Calculated properties

crystal & system & method & average Cr–O(hydroxide) bond length [Å] & mean chromium–oxygen distance for inner-sphere water ligands [Å] & number of H-bonds donated to outer-shell waters & count of accepted hydrogen bonds from outer-sphere water \\
\hline
neutral complex [Cr(OH)$_2$(H$_2$O)$_2$] in water & square planar, quintet & B3LYP-D4/C-PCM with 12 explicit outer waters & 2.026 & 2.122 & 5 & 5 \\